Calculated properties

Crystal	Symmetry	System	Method	Result
Hf1 O8 Ti1 Zr2	Cm	-0.75% (010) biaxial strain	PET-OMat-S+D3(BJ) (machine-learned potential)	total energy per atom referenced to zero strain 1.623 meV/atom; direction-averaged in-plane stress σ_ip (positive for tension) -2.579 GPa
ZrGe3Si2N8	C2	-1.5% biaxial strain in the (001) plane	PET-OMAD-S (machine-learned potential)	total energy per atom referenced to zero strain 5.491 meV/atom; direction-averaged in-plane stress σ_ip (positive for tension) -5.369 GPa
O4 Sn1 Zr1	P3̄m1	+1.5% (0001) biaxial strain	PBE+D3(BJ)	total energy per atom referenced to zero strain 7.117 meV/atom; direction-averaged in-plane stress σ_ip (positive for tension) 5.632 GPa
PtS₂ (platinum disulfide)	-	ultrathin sheet, biaxial strain ε_∥ = +2.4%	GGA-PBE	total energy per atom referenced to zero strain 13.91 meV/atom; mean normal membrane stress (tension positive) 2.475 N/m
Ir1 Ru1	P6̄m2	(0001) in-plane biaxial strain of -3%, no out-of-plane cell relaxation	PET-OMat-S (machine-learned potential)	total energy per atom referenced to zero strain 65.30 meV/atom; direction-averaged in-plane stress σ_ip (positive for tension) -27.13 GPa
paraelectric lithium niobate	-	-3% (0001) biaxial strain	rev-vdW-DF2	total energy per atom referenced to zero strain 17.53 meV/atom; direction-averaged in-plane stress σ_ip (positive for tension) -8.946 GPa
SnGe3O8	P2	-2% uniaxial strain along [001]	PET-OMat-S (machine-learned potential)	total energy per atom referenced to zero strain 3.682 meV/atom; axial stress under uniaxial loading (tensile positive) -5.729 GPa
rutile titanium dioxide	P4₂/mnm	under +3.6% shear between [110] and [001]	rigid-ion Morse (force field)	total energy per atom referenced to zero strain 5.726 meV/atom; shear component of the stress tensor 4.875 GPa
HgZnS2	P3m1	-3% biaxial strain in the (0001) plane, other dimensions held	PET-OMat-S (machine-learned potential)	total energy per atom referenced to zero strain 17.23 meV/atom; direction-averaged in-plane stress σ_ip (positive for tension) -4.198 GPa
CoB (cobalt monoboride)	Pnma	-1.2% [100] uniaxial strain	LDA	total energy per atom referenced to zero strain 1.088 meV/atom; axial stress under uniaxial loading (tensile positive) -4.074 GPa
Sb4S3Te3	C2/m	-2% biaxial strain in the (001) plane	LDA	total energy per atom referenced to zero strain 5.083 meV/atom; direction-averaged in-plane stress σ_ip (positive for tension) -1.490 GPa
InGa2N3	Cm	+2% biaxial strain in the (100) plane	GFN1-xTB (tight binding)	total energy per atom referenced to zero strain 6.365 meV/atom; direction-averaged in-plane stress σ_ip (positive for tension) 3.477 GPa
Ga2 In2 Se3 Te1	P3m1	+0.5% (0001) biaxial strain	LDA	total energy per atom referenced to zero strain 0.361 meV/atom; direction-averaged in-plane stress σ_ip (positive for tension) 0.380 GPa
Al5 As1 Ga1 P1 Sb4	Pm	+1.5% (100) biaxial strain	PET-OMat-S (machine-learned potential)	total energy per atom referenced to zero strain 4.192 meV/atom; direction-averaged in-plane stress σ_ip (positive for tension) 1.609 GPa
cubic potassium bismuthide	-	+2% axial strain along [110] at fixed cross-section	GGA-PBEsol	total energy per atom referenced to zero strain 1.217 meV/atom; axial stress under uniaxial loading (tensile positive) 0.512 GPa
w-boron nitride	P6₃mc	+1.2% (0001) biaxial strain	revPBE+D3	total energy per atom referenced to zero strain 5.661 meV/atom; direction-averaged in-plane stress σ_ip (positive for tension) 12.53 GPa